DFT results

r²SCAN+rVV10 predicts that the reaction N2H4 → NHNH2* + H* (dissociative adsorption) on adsorbate-free Mo(110) (1.12 nm² supercell) has a QTAIM (Bader) charge of the reacting Mo atom at the transition state of 0.03 e, a QTAIM (Bader) charge of the reacting N atom at the transition state of -0.79 e and a QTAIM (Bader) charge of the reacting H atom at the transition state of 0.06 e.

r²SCAN+rVV10 predicts that the reaction Mo(NtBu)2(NMe2)2 → Mo(NtBu)2(NMe2)* + NMe2* (Mo(NtBu)2(NMe2)2 = bis(tert-butylimido)bis(dimethylamido)molybdenum) at a full inhibitor layer of aniline (bound by aniline → C6H6N* + ½ H2; 2.0 per nm²), less one molecule per cell, on bare W(110) (1.48 nm² cell) has a partial charge of the reacting Mo atom at the transition state from Bader analysis of 1.90 e and a partial charge of the reacting N atom at the transition state from Bader analysis of -1.17 e.

r²SCAN+rVV10 predicts that the reaction O-H* + MoO2Cl2 → O-MoO2Cl* + HCl at a full inhibitor layer of pyridine (bound by pyridine → pyridine*; 2.1 per nm²) on OH-terminated amorphous SiO₂ (4.1 OH nm⁻²) (surface cell area 1.45 nm²) (remark: one patch of a glass that a learned potential made; the slab has a lower form) has a partial charge of the reacting Mo atom at the transition state from Bader analysis of 2.57 e and a partial charge of the reacting Cl atom at the transition state from Bader analysis of -0.65 e.